Compound	Symmetry	System	Functional	Remark	Result
BaPd2S4	No. 11	(010) surface plane, a half-occupied layer of PdS2 termination above BaPdS2, from the bulk band edges	HSE	-	ionization potential 6.27 eV
karrooite (MgTi2O5)	-	lithium substitutional on magnesium (LiMg)	HSE	-	transition level above valence band (+1/-1) 1.02 eV; transition level below conduction band (+1/-1) 3.47 eV
cubic copper(I) nitride	-	dysprosium incorporated on the copper sublattice, in equilibrium with the competing phases the host would decompose into	r2SCAN with HSE06 band edges	further charges may be stable	formation energy with Fermi level in mid gap 1.98 eV
BeCN2	No. 119	beryllium self-interstitial (Be_i), equilibrated with the crystal's decomposition phases	r2SCAN with HSE06 band edges	further charges may be stable	formation energy with Fermi level at valence band top (charge +2) -1.27 eV; formation energy with Fermi level at valence band top (charge +1) 1.23 eV; formation energy with Fermi level at valence band top (charge 0) 1.93 eV